Computed values

compound  space group  theory  remark  energy of mixing from MgCdZnS3 and MgCdZnSe3 in the Imm2 structure [meV/atom]
MgCdZnSeS2  C2  optB88-vdW  doubtful: it includes the strain energy of another functional's geometry  0.769